PtNiGeSi in Pmn21, No. 31, -1.5% axial strain in the [010] direction; PBEsol; length of lattice vector a 3.543 Å; lattice constant b 5.427 Å; cell length c 5.846 Å; ρ 10.47 g/cm^3; avg. NN distance rNN 2.400 Å; shortest bond length from Ni to its first coordination sphere 2.381 Å
Ge3Si11 in R3m, No. 160, +1% strain along [0001], no Poisson relaxation; Tersoff (force field); total energy per atom referenced to zero strain 1.157 meV atom⁻¹; uniaxial stress (+ tensile, − compressive) 1.795 GPa
CaBrCl (calcium bromide chloride) in P2/m, No. 10, -1.2% (001) biaxial strain; PBE (remark: doubtful); hole eff. mass (directional harmonic avg.) 1.651 m_e
ordered Ge1.5Si1.5N4 in Cc, No. 9, +2% (001) biaxial strain; PBEsol; calculated bandgap 2.74 eV